Calculations on the gas-phase reaction RuI → Ru + I with PBE0-D3(BJ) (remark: spin-orbit coupling is treated only roughly) yield a Ru-I bond length to the leaving ligand in the reactant of 2.565 angstrom, a Wiberg-Mayer bond order to the leaving group (total) of 0.93, a relaxed force constant of the breaking bond of 153 N/m, a sum of Bader atomic charges over the leaving ligand in the reactant of -0.42 e and an electronic dissociation energy to frozen fragments of 279 kJ/mol.
With ωB97M-V//ωB97X-D3(BJ), we obtain for the gas-phase ion-pair formation e⁻ + Me2NNH2 → CH3NNH2⁺ + CH3⁻ + e⁻ (parent molecule: 1,1-dimethylhydrazine) (remark: not checked against measurements) a thermochemical threshold at 0 K of 9.62 eV.